With HSE06, we obtain for BaBi2As (C2/m, monoclinic) (remark: doubtful: it includes the strain energy of another functional's geometry) an excess enthalpy over a mechanical mixture of C2/m BaAs3 and C2/m BaBi3 of 69.75 meV/atom.